Relaxed structures from a DFT study of acetylacetone (enol) adsorbed on hydroxylated α-Al2O3(0001), with 5.1 terminal OH and 5.1 bridging OH per nm²

They can include metastable forms and reference structures, such as a clean host or a free molecule. Learned potentials proposed many of the starting structures, and made any amorphous part.

A slab (Al56C5H36O100), relaxed in r2SCAN+rVV10 with the first 56 atoms held:
197
Lattice="12.5758 0 0 -6.2879 10.891 0 0 0 33" pbc="T T F"
H 12.078 0.426 5.001
H 7.579 1.984 5.002
H 3.086 3.545 5.004
H -1.402 5.098 5.001
H 6.686 6.653 5.001
H 2.189 8.203 5
H -2.3 9.76 5
O 7.993 1.371 5.608
O 3.509 2.935 5.607
O -0.982 4.489 5.608
O 7.103 6.043 5.608
O 2.608 7.595 5.608
O -1.886 9.149 5.608
O 6.199 10.703 5.608
H 1.772 1.181 7.071
H 9.855 2.739 7.071
H 5.361 4.297 7.069
H 0.868 5.855 7.068
H -3.622 7.409 7.069
H 4.464 8.963 7.069
H -0.028 10.52 7.068
Al 7.934 1.521 7.303
Al 3.443 3.078 7.303
Al -1.048 4.633 7.303
Al 7.036 6.189 7.303
Al 2.545 7.744 7.303
Al -1.947 9.3 7.302
Al 6.138 10.855 7.303
O 1.209 1.086 7.858
O 9.293 2.642 7.858
O 4.803 4.198 7.859
O 0.311 5.755 7.858
O -4.18 7.31 7.858
O 3.904 8.866 7.857
O -0.588 10.422 7.856
O 10.981 0.625 8.012
O 3.784 1.529 8.037
O 6.489 2.181 8.012
O -0.707 3.085 8.038
O 1.997 3.737 8.011
O 7.378 4.64 8.038
O -2.493 5.293 8.012
O 2.887 6.196 8.038
O 5.591 6.848 8.012
O -1.605 7.752 8.038
O 1.1 8.405 8.012
O 6.479 9.307 8.038
O -3.392 9.96 8.012
O 1.988 10.864 8.038
Al 5.336 1.127 8.858
Al 0.845 2.683 8.858
Al 8.929 4.239 8.858
Al 4.438 5.795 8.858
Al -0.054 7.351 8.858
Al -4.545 8.906 8.858
Al 3.539 10.462 8.858
Al 2.732 0.519 9.203
Al 10.815 2.079 9.202
Al 6.326 3.634 9.202
Al 1.83 5.189 9.201
Al -2.657 6.743 9.205
Al 5.429 8.298 9.204
Al 0.934 9.856 9.201
O 4.304 0.08 10.101
O 6.747 0.55 10.127
O 9.607 0.962 10.139
O -0.188 1.635 10.101
O 2.255 2.103 10.131
O 5.114 2.52 10.141
O 7.896 3.192 10.096
O 10.341 3.659 10.128
O 0.623 4.069 10.138
O 3.404 4.746 10.101
O 5.846 5.218 10.129
O 8.709 5.633 10.137
O -1.086 6.304 10.097
O 1.356 6.775 10.122
O 4.217 7.189 10.139
O 7 7.857 10.105
O -3.138 8.328 10.128
O -0.273 8.747 10.137
O 2.507 9.417 10.099
O 4.949 9.882 10.129
O -4.766 10.301 10.14
Al 12.562 0.002 10.946
Al 2.676 7.783 10.948
Al 8.069 1.565 10.951
Al 3.576 3.117 10.951
Al -0.916 4.675 10.967
Al 7.179 6.225 10.963
Al -1.812 9.333 10.955
Al 5.406 1.033 11.457
Al 0.905 2.593 11.457
Al 9 4.152 11.466
Al 4.512 5.699 11.458
Al 0.005 7.253 11.462
Al -4.467 8.79 11.473
Al 3.605 10.369 11.459
O 8.36 0.075 12.286
O 11.217 0.491 12.288
O 1.087 0.966 12.328
O 3.869 1.631 12.285
O 6.724 2.044 12.286
O 9.174 2.507 12.303
O -0.619 3.191 12.297
O 2.234 3.595 12.298
O 4.684 4.067 12.324
O 7.451 4.749 12.264
O -2.265 5.145 12.289
O 0.206 5.606 12.276
O 2.975 6.299 12.27
O 5.826 6.716 12.293
O -1.528 7.869 12.269
O 1.336 8.269 12.286
O 3.778 8.739 12.322
O 6.564 9.407 12.277
O -3.159 9.828 12.29
O -0.71 10.303 12.322
O 8.288 7.175 12.351
Al 2.659 0.51 13.208
Al 10.733 2.098 13.207
Al 6.274 3.634 13.221
Al 1.749 5.192 13.19
Al 5.349 8.294 13.211
Al 0.856 9.856 13.215
Al -2.683 6.708 13.332
Al 3.658 3.029 13.547
Al 2.737 7.69 13.546
Al -1.744 9.238 13.544
Al 6.327 10.799 13.535
Al 8.144 1.489 13.55
Al -0.874 4.634 13.583
Al 7.246 6.133 13.556
O 6.998 0.431 14.42
O 9.691 1.067 14.398
O 2.512 1.973 14.427
O 5.201 2.629 14.407
O -2.006 3.519 14.436
O 0.702 4.183 14.414
O 6.07 5.093 14.411
O 8.736 5.712 14.431
O -1.223 6.196 14.447
O 1.592 6.631 14.39
O 4.288 7.299 14.396
O -2.905 8.226 14.435
O -0.194 8.856 14.387
O 5.181 9.751 14.405
O -4.702 10.421 14.392
O -0.333 1.505 14.543
O 7.796 3.11 14.479
O 3.272 4.622 14.542
O -2.115 10.848 14.539
O 6.861 7.744 14.563
O 2.37 9.278 14.564
Al 1.03 2.603 15.031
Al 0.072 7.238 15.04
Al 5.533 1.064 15.094
Al 4.619 5.74 15.099
Al -4.361 8.866 15.111
Al 3.724 10.395 15.1
H 11.615 1.438 15.282
H 7.245 2.998 15.267
Al 9.201 4.239 15.27
H 2.658 4.576 15.29
H 6.284 7.653 15.337
H 1.771 9.152 15.319
H -2.662 10.73 15.332
H -1.844 5.865 15.882
O -2.39 5.324 16.534
O 5.418 1.101 16.816
O 0.941 2.554 16.797
O 8.46 3.534 16.817
O 4.508 5.826 16.814
O 0.135 7.326 16.768
O -4.43 9.005 16.824
O 3.734 10.487 16.822
H -1.771 4.796 17.056
H 1.507 1.909 17.231
H 0.839 6.863 17.223
H 5.763 0.354 17.308
H -0.418 2.636 17.276
H 4.059 9.722 17.3
O -1.443 2.817 17.402
H 4.844 5.111 17.352
H -3.926 8.39 17.358
H 6.21 2.783 18.028
C 8.298 3.103 17.994
C 10.584 2.183 18.402
H 11.891 0.535 18.53
H 6.729 4.417 18.501
C 6.955 3.352 18.6
C 9.259 2.379 18.729
C 11.468 1.289 19.199
H -0.28 1.863 19.625
H 8.914 1.911 19.639
H 6.906 3.062 19.647
H 10.925 0.79 19.996

A slab (Al56C5H36O100), relaxed in r2SCAN+rVV10 with the first 56 atoms held:
197
Lattice="12.5758 0 0 -6.2879 10.891 0 0 0 33" pbc="T T F"
H 12.078 0.426 5.001
H 7.579 1.984 5.002
H 3.086 3.545 5.004
H -1.402 5.098 5.001
H 6.686 6.653 5.001
H 2.189 8.203 5
H -2.3 9.76 5
O 7.993 1.371 5.608
O 3.509 2.935 5.607
O -0.982 4.489 5.608
O 7.103 6.043 5.608
O 2.608 7.595 5.608
O -1.886 9.149 5.608
O 6.199 10.703 5.608
H 1.772 1.181 7.071
H 9.855 2.739 7.071
H 5.361 4.297 7.069
H 0.868 5.855 7.068
H -3.622 7.409 7.069
H 4.464 8.963 7.069
H -0.028 10.52 7.068
Al 7.934 1.521 7.303
Al 3.443 3.078 7.303
Al -1.048 4.633 7.303
Al 7.036 6.189 7.303
Al 2.545 7.744 7.303
Al -1.947 9.3 7.302
Al 6.138 10.855 7.303
O 1.209 1.086 7.858
O 9.293 2.642 7.858
O 4.803 4.198 7.859
O 0.311 5.755 7.858
O -4.18 7.31 7.858
O 3.904 8.866 7.857
O -0.588 10.422 7.856
O 10.981 0.625 8.012
O 3.784 1.529 8.037
O 6.489 2.181 8.012
O -0.707 3.085 8.038
O 1.997 3.737 8.011
O 7.378 4.64 8.038
O -2.493 5.293 8.012
O 2.887 6.196 8.038
O 5.591 6.848 8.012
O -1.605 7.752 8.038
O 1.1 8.405 8.012
O 6.479 9.307 8.038
O -3.392 9.96 8.012
O 1.988 10.864 8.038
Al 5.336 1.127 8.858
Al 0.845 2.683 8.858
Al 8.929 4.239 8.858
Al 4.438 5.795 8.858
Al -0.054 7.351 8.858
Al -4.545 8.906 8.858
Al 3.539 10.462 8.858
Al 2.734 0.521 9.203
Al 10.812 2.077 9.2
Al 6.325 3.631 9.205
Al 1.836 5.187 9.203
Al -2.66 6.746 9.201
Al 5.427 8.298 9.203
Al 0.935 9.858 9.203
O 4.302 0.079 10.099
O 6.745 0.546 10.126
O 9.606 0.959 10.133
O -0.188 1.637 10.099
O 2.252 2.106 10.128
O 5.113 2.52 10.137
O 7.896 3.194 10.095
O 10.34 3.665 10.121
O 0.624 4.078 10.138
O 3.407 4.744 10.106
O 5.845 5.216 10.129
O 8.709 5.636 10.138
O -1.087 6.308 10.1
O 1.356 6.771 10.13
O 4.219 7.187 10.139
O 6.999 7.859 10.102
O -3.134 8.33 10.131
O -0.275 8.742 10.143
O 2.507 9.412 10.099
O 4.949 9.881 10.129
O -4.767 10.3 10.142
Al 12.557 0.005 10.949
Al -0.918 4.675 10.942
Al 2.683 7.78 10.948
Al 8.068 1.561 10.961
Al 3.584 3.112 10.961
Al 7.17 6.223 10.959
Al -1.812 9.344 10.96
Al 5.407 1.038 11.467
Al 0.917 2.585 11.453
Al 8.985 4.146 11.459
Al 4.518 5.678 11.474
Al 0.011 7.263 11.46
Al -4.476 8.813 11.46
Al 3.601 10.369 11.457
O 8.364 0.079 12.281
O 11.22 0.485 12.284
O 1.088 0.957 12.326
O 3.856 1.632 12.266
O 6.719 2.034 12.282
O 9.189 2.501 12.268
O -0.617 3.188 12.274
O 2.228 3.602 12.291
O 7.455 4.759 12.271
O -2.259 5.161 12.284
O 0.186 5.63 12.32
O 2.974 6.296 12.277
O 5.824 6.716 12.296
O 8.272 7.193 12.327
O -1.522 7.859 12.292
O 1.338 8.27 12.293
O 3.782 8.739 12.324
O 6.561 9.408 12.283
O -3.158 9.825 12.296
O -0.709 10.29 12.317
O 4.697 4.058 12.351
Al 2.673 0.517 13.227
Al 10.726 2.078 13.182
Al 1.762 5.186 13.201
Al -2.74 6.753 13.223
Al 5.351 8.294 13.217
Al 0.864 9.874 13.212
Al 6.302 3.59 13.328
Al -0.87 4.589 13.534
Al 2.744 7.695 13.543
Al 6.338 10.797 13.542
Al 8.121 1.521 13.57
Al 3.664 3.01 13.552
Al 7.235 6.129 13.551
Al -1.738 9.276 13.568
O 7.004 0.405 14.418
O 9.692 1.077 14.382
O 2.468 1.988 14.404
O 5.15 2.576 14.432
O 7.757 3.082 14.441
O -1.999 3.525 14.393
O 0.681 4.206 14.404
O 6.08 5.107 14.442
O 8.786 5.745 14.394
O 1.599 6.636 14.404
O 4.288 7.297 14.4
O -2.888 8.217 14.431
O -0.189 8.842 14.403
O 5.183 9.757 14.419
O -4.693 10.413 14.405
O 4.19 0.009 14.522
O -0.335 1.502 14.539
O 3.263 4.621 14.531
O 6.867 7.744 14.546
O -1.232 6.176 14.552
O 2.378 9.283 14.553
Al 1 2.627 15.022
Al 9.051 4.124 15.037
Al 4.614 5.736 15.107
Al 0.137 7.274 15.084
Al -4.351 8.857 15.112
Al 3.719 10.412 15.091
Al 5.64 1.091 15.266
H 11.629 1.427 15.288
H 2.716 4.522 15.323
H -1.811 6.038 15.321
H 6.306 7.644 15.33
H 1.774 9.216 15.309
H -2.64 10.797 15.321
H 7.083 2.8 15.833
O 6.569 2.259 16.522
O 5.379 0.053 16.755
O 1.004 2.536 16.772
O 9.1 4.207 16.768
O 4.441 5.762 16.818
O 0.141 7.234 16.812
O -4.469 8.906 16.83
O 3.61 10.539 16.808
H 7.242 1.862 17.086
H 2.148 1.606 17.169
H 9.661 3.593 17.241
H 0.822 6.697 17.22
O 2.998 1.053 17.262
H 0.657 3.233 17.328
H 4.982 5.172 17.343
H -4.059 8.205 17.338
H 4.03 9.876 17.356
C -0.926 10.545 17.952
H 0.335 8.886 18.07
H 1.199 10.415 18.108
C 3.048 0.383 18.382
C 0.308 9.905 18.483
H -5.24 10.723 18.656
C -2.083 10.624 18.755
C 1.82 0.361 19.22
H 1.463 1.376 19.407
H 0.317 9.857 19.57
H -2.064 10.144 19.721
H -4.3 10.743 20.166

A slab (Al56C5H36O100), relaxed in r2SCAN+rVV10 with the first 56 atoms held:
197
Lattice="12.5758 0 0 -6.2879 10.891 0 0 0 33" pbc="T T F"
H 12.078 0.426 5.001
H 7.579 1.984 5.002
H 3.086 3.545 5.004
H -1.402 5.098 5.001
H 6.686 6.653 5.001
H 2.189 8.203 5
H -2.3 9.76 5
O 7.993 1.371 5.608
O 3.509 2.935 5.607
O -0.982 4.489 5.608
O 7.103 6.043 5.608
O 2.608 7.595 5.608
O -1.886 9.149 5.608
O 6.199 10.703 5.608
H 1.772 1.181 7.071
H 9.855 2.739 7.071
H 5.361 4.297 7.069
H 0.868 5.855 7.068
H -3.622 7.409 7.069
H 4.464 8.963 7.069
H -0.028 10.52 7.068
Al 7.934 1.521 7.303
Al 3.443 3.078 7.303
Al -1.048 4.633 7.303
Al 7.036 6.189 7.303
Al 2.545 7.744 7.303
Al -1.947 9.3 7.302
Al 6.138 10.855 7.303
O 1.209 1.086 7.858
O 9.293 2.642 7.858
O 4.803 4.198 7.859
O 0.311 5.755 7.858
O -4.18 7.31 7.858
O 3.904 8.866 7.857
O -0.588 10.422 7.856
O 10.981 0.625 8.012
O 3.784 1.529 8.037
O 6.489 2.181 8.012
O -0.707 3.085 8.038
O 1.997 3.737 8.011
O 7.378 4.64 8.038
O -2.493 5.293 8.012
O 2.887 6.196 8.038
O 5.591 6.848 8.012
O -1.605 7.752 8.038
O 1.1 8.405 8.012
O 6.479 9.307 8.038
O -3.392 9.96 8.012
O 1.988 10.864 8.038
Al 5.336 1.127 8.858
Al 0.845 2.683 8.858
Al 8.929 4.239 8.858
Al 4.438 5.795 8.858
Al -0.054 7.351 8.858
Al -4.545 8.906 8.858
Al 3.539 10.462 8.858
Al 2.731 0.521 9.202
Al 10.816 2.075 9.203
Al 6.324 3.635 9.202
Al 1.835 5.19 9.202
Al -2.661 6.744 9.201
Al 5.428 8.299 9.205
Al 0.938 9.853 9.204
O 4.306 0.08 10.101
O 6.746 0.544 10.13
O 9.607 0.964 10.14
O -0.188 1.637 10.1
O 2.256 2.108 10.129
O 5.116 2.516 10.14
O 7.895 3.188 10.1
O 10.338 3.657 10.129
O 0.622 4.076 10.143
O 3.403 4.748 10.097
O 5.848 5.215 10.126
O 8.706 5.625 10.135
O -1.087 6.304 10.098
O 1.357 6.774 10.13
O 4.217 7.188 10.138
O 6.998 7.862 10.094
O -3.134 8.331 10.121
O -0.273 8.746 10.141
O 2.51 9.413 10.105
O 4.948 9.885 10.128
O -4.764 10.304 10.138
Al 8.071 1.555 10.946
Al 12.561 0.001 10.954
Al 3.579 3.122 10.952
Al -0.92 4.674 10.951
Al 7.17 6.231 10.963
Al 2.689 7.783 10.964
Al -1.816 9.336 10.95
Al 5.401 1.032 11.458
Al 0.911 2.595 11.457
Al 8.987 4.146 11.458
Al 4.512 5.706 11.467
Al 0.022 7.253 11.457
Al -4.485 8.81 11.461
Al 3.621 10.347 11.474
O 8.363 0.068 12.281
O 11.215 0.496 12.293
O 1.084 0.973 12.317
O 3.865 1.626 12.285
O 6.726 2.037 12.292
O 9.171 2.515 12.323
O -0.627 3.187 12.287
O 2.231 3.604 12.295
O 4.676 4.06 12.302
O 7.457 4.742 12.287
O -2.26 5.149 12.287
O 0.188 5.622 12.32
O 2.969 6.299 12.275
O 5.824 6.704 12.285
O 8.287 7.164 12.268
O -1.515 7.855 12.27
O 1.339 8.27 12.29
O 6.561 9.427 12.27
O -3.151 9.827 12.287
O -0.709 10.297 12.338
O 3.802 8.732 12.35
Al 2.646 0.523 13.206
Al 10.74 2.073 13.216
Al 6.241 3.648 13.208
Al 1.77 5.194 13.221
Al -2.753 6.742 13.186
Al 0.869 9.837 13.21
Al 5.418 8.269 13.333
Al 8.136 1.465 13.536
Al -0.849 4.58 13.55
Al -6.235 10.807 13.543
Al 3.642 3.049 13.551
Al 7.203 6.177 13.573
Al 2.774 7.685 13.559
Al -1.75 9.234 13.551
O 7 0.402 14.421
O 9.678 1.074 14.396
O 2.505 1.98 14.419
O 5.191 2.609 14.374
O -2.003 3.536 14.433
O 0.705 4.19 14.401
O 6.048 5.065 14.417
O 8.777 5.736 14.385
O 1.582 6.651 14.395
O 4.279 7.289 14.428
O -2.904 8.183 14.385
O -0.194 8.845 14.408
O 5.197 9.787 14.437
O -4.684 10.416 14.373
O -0.315 1.527 14.547
O 7.756 3.055 14.532
O 3.321 4.638 14.548
O -1.232 6.175 14.525
O 6.873 7.737 14.465
O 2.379 9.293 14.561
O -2.113 10.814 14.601
Al 5.526 1.05 15.03
Al -4.416 8.806 15.037
Al 1.05 2.633 15.108
Al 9.097 4.18 15.084
Al 0.124 7.272 15.091
Al 3.736 10.409 15.11
H 11.695 1.43 15.328
H 7.193 2.965 15.315
H 2.737 4.553 15.317
Al 4.676 5.807 15.274
H -1.84 6.13 15.28
H 1.812 9.18 15.338
H -2.724 10.678 15.345
H 6.387 7.217 15.851
O 5.965 6.594 16.543
O 3.492 5.931 16.722
O 5.58 1.326 16.765
O 0.961 2.718 16.822
O 8.85 4.274 16.792
H 6.682 5.987 16.778
O -0.025 7.274 16.81
O -4.294 9.018 16.75
O 3.664 10.46 16.832
H 5.264 2.757 17.061
O 4.937 3.727 17.181
H 6.131 0.781 17.329
H 0.102 6.438 17.264
H -3.751 8.415 17.259
H 4.412 10.105 17.314
H 1.325 2.01 17.354
H 9.334 3.703 17.389
C 3.555 6.098 17.974
H 1.867 7.387 18.098
H 3.409 8.182 18.161
C 4.849 4.051 18.447
C 2.87 7.3 18.523
C 4.229 5.212 18.843
H 6.508 2.959 19.196
H 4.961 2.132 19.35
C 5.45 3.106 19.43
H 2.838 7.314 19.61
H 4.216 5.433 19.9
H 5.353 3.473 20.448

A slab (Al56C5H36O100), relaxed in r2SCAN+rVV10 with the first 56 atoms held:
197
Lattice="12.5758 0 0 -6.2879 10.891 0 0 0 33" pbc="T T F"
H 12.078 0.426 5.001
H 7.579 1.984 5.002
H 3.086 3.545 5.004
H -1.402 5.098 5.001
H 6.686 6.653 5.001
H 2.189 8.203 5
H -2.3 9.76 5
O 7.993 1.371 5.608
O 3.509 2.935 5.607
O -0.982 4.489 5.608
O 7.103 6.043 5.608
O 2.608 7.595 5.608
O -1.886 9.149 5.608
O 6.199 10.703 5.608
H 1.772 1.181 7.071
H 9.855 2.739 7.071
H 5.361 4.297 7.069
H 0.868 5.855 7.068
H -3.622 7.409 7.069
H 4.464 8.963 7.069
H -0.028 10.52 7.068
Al 7.934 1.521 7.303
Al 3.443 3.078 7.303
Al -1.048 4.633 7.303
Al 7.036 6.189 7.303
Al 2.545 7.744 7.303
Al -1.947 9.3 7.302
Al 6.138 10.855 7.303
O 1.209 1.086 7.858
O 9.293 2.642 7.858
O 4.803 4.198 7.859
O 0.311 5.755 7.858
O -4.18 7.31 7.858
O 3.904 8.866 7.857
O -0.588 10.422 7.856
O 10.981 0.625 8.012
O 3.784 1.529 8.037
O 6.489 2.181 8.012
O -0.707 3.085 8.038
O 1.997 3.737 8.011
O 7.378 4.64 8.038
O -2.493 5.293 8.012
O 2.887 6.196 8.038
O 5.591 6.848 8.012
O -1.605 7.752 8.038
O 1.1 8.405 8.012
O 6.479 9.307 8.038
O -3.392 9.96 8.012
O 1.988 10.864 8.038
Al 5.336 1.127 8.858
Al 0.845 2.683 8.858
Al 8.929 4.239 8.858
Al 4.438 5.795 8.858
Al -0.054 7.351 8.858
Al -4.545 8.906 8.858
Al 3.539 10.462 8.858
Al 2.731 0.523 9.202
Al 10.816 2.078 9.203
Al 6.325 3.632 9.202
Al 1.835 5.188 9.204
Al -2.655 6.743 9.204
Al 5.427 8.299 9.202
Al 0.935 9.856 9.201
O 4.3 0.082 10.095
O 6.744 0.548 10.123
O 9.605 0.964 10.136
O -0.187 1.638 10.095
O 2.255 2.108 10.133
O 5.114 2.52 10.14
O 7.899 3.192 10.095
O 10.342 3.663 10.134
O 0.627 4.076 10.145
O 3.406 4.746 10.1
O 5.848 5.215 10.128
O 8.713 5.633 10.142
O -1.084 6.3 10.104
O 1.354 6.77 10.13
O 4.218 7.187 10.139
O 7.001 7.857 10.099
O -3.136 8.328 10.128
O -0.275 8.742 10.139
O 2.506 9.413 10.096
O 4.948 9.881 10.122
O -4.767 10.299 10.138
Al 12.556 0.007 10.944
Al 8.067 1.561 10.947
Al -1.811 9.342 10.947
Al 3.579 3.118 10.965
Al -0.908 4.671 10.966
Al 7.172 6.224 10.953
Al 2.678 7.781 10.952
Al 5.399 1.035 11.457
Al 0.914 2.591 11.465
Al 9.008 4.144 11.463
Al 4.505 5.7 11.462
Al 0.014 7.249 11.469
Al -4.477 8.808 11.46
Al 3.604 10.364 11.456
O 8.354 0.067 12.273
O 11.214 0.483 12.271
O 1.087 0.957 12.311
O 3.865 1.635 12.284
O 6.728 2.043 12.276
O 9.175 2.511 12.318
O -0.625 3.188 12.281
O 2.236 3.602 12.31
O 4.682 4.067 12.315
O 7.472 4.742 12.27
O -2.25 5.162 12.31
O 0.194 5.617 12.338
O 2.967 6.291 12.275
O 5.834 6.712 12.288
O 8.278 7.18 12.329
O -1.531 7.847 12.275
O 1.336 8.269 12.287
O 3.777 8.735 12.312
O 6.56 9.4 12.275
O -3.159 9.827 12.287
O -0.719 10.298 12.305
Al 2.653 0.527 13.218
Al 10.745 2.067 13.225
Al 6.257 3.623 13.202
Al -2.727 6.744 13.238
Al 5.346 8.293 13.218
Al 0.85 9.854 13.218
Al 1.771 5.173 13.255
Al 8.135 1.461 13.541
Al 7.252 6.134 13.55
Al 2.743 7.691 13.544
Al -1.766 9.255 13.534
Al 6.329 10.796 13.532
Al 3.65 3.041 13.576
Al -0.836 4.58 13.57
O -0.224 8.858 14.341
O 6.979 0.417 14.4
O 9.674 1.056 14.379
O 2.502 1.975 14.426
O 5.204 2.616 14.384
O -2.001 3.537 14.422
O 0.697 4.142 14.424
O 6.104 5.067 14.379
O 8.798 5.733 14.409
O 1.593 6.63 14.394
O 4.288 7.287 14.366
O -2.908 8.204 14.413
O 5.179 9.748 14.397
O -4.7 10.407 14.379
O -0.348 1.502 14.48
O 7.764 3.056 14.526
O 3.314 4.625 14.598
O -1.164 6.199 14.614
O 6.869 7.714 14.583
O 2.369 9.265 14.586
O -2.122 10.845 14.554
Al 5.532 1.064 15.109
Al 1.03 2.571 15.128
Al 9.113 4.167 15.113
Al 4.676 5.753 15.091
Al 0.195 7.365 15.113
Al -4.363 8.858 15.111
Al 3.729 10.398 15.113
H 11.744 1.392 15.318
H 7.204 2.963 15.314
H -2.676 10.74 15.345
H -1.675 6.01 15.417
H 6.325 7.565 15.38
H 1.855 9.095 15.405
H 2.804 4.536 15.46
H 0.46 4.916 16.658
O 0.548 7.887 16.719
O 5.454 1.181 16.814
O 0.717 2.26 16.794
O 8.927 4.166 16.822
O 2 4.707 16.827
O 4.989 6.052 16.761
O -4.402 9.048 16.811
O 3.715 10.547 16.815
O -0.444 5.132 17.067
H 0.95 1.406 17.163
H 5.676 5.515 17.162
H 9.248 3.401 17.303
H 1.088 7.34 17.291
H 5.895 0.539 17.37
H -4.027 8.41 17.416
H 4.166 9.919 17.379
H 3.737 3.16 17.996
C 2.08 4.487 18.071
C -0.255 5.108 18.371
C 3.346 3.953 18.639
H 4.081 4.763 18.632
H -2.342 5.022 18.727
C 0.968 4.779 18.907
H -1.582 6.563 19.089
C -1.451 5.478 19.162
H 3.217 3.585 19.655
H 1.065 4.689 19.978
H -1.342 5.209 20.209
